First-principles data

Compound	Case	Functional	Remark	Ru 3d5/2 core-level binding energy relative to E$_F$ (calibrated against one experimental peak) [eV]	Ru 3d5/2 core-level shift with respect to the substrate line [eV]
Ru(0001) with one hcp-bound O atom per four top-layer Ru atoms (2×2 periodicity)	surface Ru atom (bonded to H, O and 9 Ru, and to As of the adsorbate; 1.0 Å below the adsorbate-free surface's top heavy atom; one of 2 alike) beside reacted AsH3 (split into As (on Ru) and 3 × H (on Ru)), coverage 0.99 per nm²	RPBE ΔSCF on r²SCAN+rVV10 geometries	its lab check passed, but had no case like this; other products may be lower	280.05	0.05